Within r2SCAN, monoclinic Ta8Nb2Pd (C2/m, no. 12) is found to have a bulk modulus of 201 GPa.
Within r2SCAN+U, MnFeO(BO3) (Pnma) is found to have a bulk modulus of 151 GPa.
orthorhombic V3AsN (Cmcm, no. 63) was studied in r2SCAN, where its bulk modulus equals 159 GPa.
Sr2AuZnN (P21/m) was studied in r2SCAN, where its bulk modulus equals 50 GPa.